{"compound": "ordered Ga0.25Al0.75P0.75As0.25", "space_group": "Amm2", "system": "P_Al^{0} (next to 1 As and 3 P), supercell of 32 atoms", "method": "mTASK", "calculated largest energy gap near the Fermi level [eV]": 1.083, "calculated energy of the lowest unoccupied state relative to the highest occupied state [eV]": 0.361}
{"compound": "Cs2RbScF6", "system": "film, in (110) orientation,, around 13 Å in thickness, indices relative to the ordered structure's axes", "method": "DFT-PBEsol", "electron affinity χ [eV]": 1.42}
{"compound": "(0 1 0)-oriented Ti3CN2 surface", "space_group": "Cmcm", "system": "12.7-Å-thick slab", "method": "HISS", "remark": "doubtful: it includes the strain energy of another functional's geometry", "surface energy γ [J/m²]": 1.76}
{"compound": "Pt2CuAl", "space_group": "P4/mmm", "system": "In substituting for Cu, 1 in 8", "method": "MVS", "density of states N(E) averaged over approximately EF ± 0.4 eV [states/eV per atom]": 0.215}
{"compound": "Ba2Ru3O10", "space_group": "P-1", "system": "H_i^{0}, supercell of 30 atoms", "method": "r2SCAN-L", "density of states N(E) averaged over approximately EF ± 0.4 eV [states/eV per atom]": 0.557}
{"compound": "CaB2F8", "space_group": "C2/m", "method": "r2SCAN+rVV10", "conduction-band effective mass [m0]": 0.90}
{"compound": "Hf2ZrCr2N5", "space_group": "R-3m", "method": "DFT-PBEsol", "density of states N(E) averaged over approximately EF ± 0.4 eV [states/eV per atom]": 0.379, "spin polarization near the Fermi level [%]": 9.91, "max. atomic spin moment ms [μB]": 2.150}
{"compound": "Mg2MnI6", "system": "v_Mn^{0} in a sheet, supercell of 36 atoms", "method": "HISS", "E_vac − E_VBM [eV]": 7.15}
{"compound": "KRuPb2O6", "space_group": "P21/c", "system": "(010) surface, 9.4 Å film", "method": "HSEsol", "remark": "doubtful", "spin polarization near the Fermi level [%]": 75.63}
{"compound": "TiMo", "space_group": "Pmmn", "system": "(010) surface, 4.7 Å film", "method": "WC", "density of states N(E) averaged over approximately EF ± 0.2 eV [states/eV per atom]": 1.144}
{"compound": "BiAs3S6", "space_group": "P21/m", "system": "sheet, 1 layer", "method": "HSE12", "calculated lowest direct bandgap [eV]": 1.813}
{"compound": "(1 0 0)-oriented ordered CdS0.2Se0.8 surface", "space_group": "I-4", "system": "19.1-Å-thick slab", "method": "DFT-HSE06", "calculated bandgap energy [eV]": 1.30}